Simulation summary

Compound; Symmetry; Case; Theory; Remark; Result
SiH2Cl adsorbed on Si-terminated tetragonal MoSi2(112) precovered with 2.4 (CH3)3CN per nm²; -; 1.65 nm² cell; r2SCAN+rVV10//rev-vdW-DF2; the same calculation in rev-vdW-DF2 missed its lab check on clean surfaces; formation energy relative to SiH4(g), HCl(g) and H2(g) -1.44 eV
ion-pair process e⁻ + Cr(CO)4(PF3) → [Cr(CO)3(PF3)]⁻ + [CO]⁺ + e⁻ (gas phase); -; -; r2SCAN-D4//ωB97X-D3(BJ); not checked against measurements; thermodynamic threshold (T = 0 K) 13.56 eV
cubic InP; #216; Be on the In site neighboring O on the P site, charge 0, C3v symmetry, local vibrational mode: the 5th highest of 8, mostly of atoms other than the defect's Be and O, 2-fold degenerate, in a phonon gap; DFT (r2SCAN); -; "squared amplitude of the normalized mass-weighted eigenvector on a P atom 2.17 Å from the defect Be, largest of 3 such values 0.18; 2nd largest fractional contribution to the mode kinetic energy among the 3 P neighbours 2.17 Å away from the Be of the defect 0.17; mode KE fraction on one P at 2.17 Å from defect Be (3rd highest of 3 values) 0.16; normalised kinetic energy distribution (KED) weight of the P atom contributing more to the mode out of 2 nearby 0.04; fractional contribution of a nearby phosphorus atom to the kinetic energy of the mode (lesser of 2 such contributions) 0.04"
Cu diffusion along the Σ7 (0001) twist grain boundary in hcp Ru; -; -; DFT-PBEsol; the same calculation in r2SCAN missed its lab check; "energy of substitutional Cu relative to the lowest-energy Cu configuration there 0.00 eV; substitutional copper–ruthenium vacancy pair energy relative to the most stable copper state there 2.01 eV"
amorphous oxide with a metal composition of In:Ga:Zn = 2:1:3; -; "O atom (bonded to 1 Ga and 3 Zn; 3.45 Å from the defect) at interstitial H (charge -1; as a hydroxyl; nearest metals Zn at 2.5 Å, Ga at 2.7 Å, Zn at 2.7 Å, In at 2.9 Å and In at 2.9 Å)"; DFT (r2SCAN); "such values missed their lab check; a learned potential made the glass; it may ionize in a larger cell; metals trap two of the electrons, and in HSE06 such forms are almost never as stable as charge +1; includes a lasting rearrangement of the glass"; "¹⁷O quadrupole coupling C_Q (eQV_zz/h) -2.66 MHz; η_Q 0.45"
alpha-AlF3 (01-12) slab with one surplus AlF3 formula unit on the surface; -; ligand transfer F* + Ga(NMe2)3 → NMe2* + GaF(NMe2)2, which hands NMe2 to the added Al atom (originally bonded to 5 F), surface unit cell of 1.92 nm²; r2SCAN+rVV10; "this method missed its lab check on barriers; a higher saddle may lie on the way; the product has a lower form; the saddle may be that of another motion"; highest overall barrier between any state and a later state, with the desorption step counted 3.07 eV
metathesis reaction ScH2Cl + AlH3 → ScH3 + AlH2Cl in the gas phase; -; -; ωB97M-V//ωB97X-D3(BJ); not checked against measurements; "enthalpy change from reactants to products at 298 K 64.7 kJ/mol; ΔG_rxn (100 °C, 1 bar) 65.2 kJ/mol; ΔG_rxn (200 °C, 1 bar) 65.3 kJ/mol; ΔG_rxn (300 °C, 1 bar) 65.3 kJ/mol; ΔG_rxn (400 °C, 1 bar) 65.4 kJ/mol"
ordered Hf0.5Zr0.5O2; #7; La on the Hf site neighboring N on the O site, 0 charge state, polar o-phase, Hf and Zr ordered on alternate (001) planes, O site with O–Hf = 2.12–2.24 Å (×2) and O–Zr = 2.15–2.26 Å (×2); DFT (r2SCAN); -; "atoms-in-molecules (AIM) charge of one oxygen atom 2.3 Å from the defect's center -1.33 e; atoms-in-molecules (AIM) charge of one oxygen atom 2.4 Å from the defect's center -1.33 e; atoms-in-molecules (AIM) charge of one hafnium atom 2.6 Å from the defect's center 2.58 e; atoms-in-molecules (AIM) charge of one zirconium atom 2.7 Å from the defect's center 2.60 e; mean Bader charge on the 2 O atoms in the lower-valued of 2 groups at 2.7 Å from the defect centre -1.33 e; Bader charge of one O atom 2.7 Å from the defect center (higher value of the 2 types at that distance) -0.97 e"
α-Al2O3; R-3c; Cl on O's site next to Ge on Al's site, charge +1, spin 1/2, about C1 symmetry, nucleus: O with 3 Al at 1.86 to 1.97 Å and 1 Ge at 2.21 Å, 2.21 Å from the atom with the most spin; DD-PBE0 on HSE06 geometries; "this charge is never the stable one; the sign means little, as η is near 1"; electric quadrupole interaction constant eQV_zz/h of O-17 -2.06 MHz
amorphous InGaZnO4 with 6.9 OH per nm²; -; "band of the Zn-C stretch of CH2 bonded to C and Zn (mixed with the Ga-O stretch of O bonded to Ga, In and Zn; one mode per cell) at the reacting site after the step O-H* + ZnEt2 → O-ZnEt* + C2H6, 1.2 nm² cell"; DFT-PBEsol; "such values missed their lab check in r2SCAN+rVV10; one small patch, and a learned potential made the glass; the product may have lower forms"; ω_harm 531 cm-1
Ga-Zn-O in the amorphous phase (Ga:Zn at. ratio 1:1); -; "O atom (neighbours Ga at 1.86 Å (which has 4 O), Zn at 1.93 Å (4 O), Ga at 1.96 Å (5 O); 3.63 Å from the defect) at an O vacancy holding one H (charge -1; as H on metal; the missing O was bonded to 2 Ga and 1 Zn; nearest metals Ga at 1.2 Å, Ga at 1.7 Å, Zn at 2.7 Å, Ga at 3.5 Å and Zn at 3.6 Å)"; LAK ΔSCF on r2SCAN geometries; "not checked against measurements; a learned potential made the glass; metals trap two of the electrons; without the cell's charged background, about 0.2 eV higher per unit of positive charge"; oxygen 1s core-level binding energy minus its mean value in the film without defects -0.01 eV
amorphous oxide with a metal composition of In:Ga:Zn = 2:3:1; -; "In atom (bonded to 6 O; to 5 O without the defect; 2.93 Å from the defect) at interstitial H (charge -1; as a hydroxyl; nearest metals Ga at 2.4 Å, Ga at 2.5 Å, In at 2.6 Å, Ga at 2.7 Å and In at 2.9 Å)"; DFT (r2SCAN); "not checked against measurements; a learned potential made the glass; it may ionize in a larger cell; metals trap two of the electrons, and in HSE06 such forms are almost never as stable as charge +1; without the cell's charged background, about 0.2 eV higher per unit of positive charge; with the core hole its sign may differ"; "ΔE_B(In 1s, initial state) with respect to the pristine-film In average 0.27 eV; initial-state contribution to the In 1s binding energy shift, referenced to the same atom with no defect present 0.04 eV"